Simulation summary

ordered Sn₀.₅Ge₀.₅Se₂ [I-4, tetragonal] (3/3 superlattice) was studied in MVS, where its median energy of the optical transitions equals 5.710 eV.
Within HSE06, LaGaTeSe [Pm, monoclinic] (4/4 superlattice) is found to have a median energy of the optical transitions of 3.997 eV.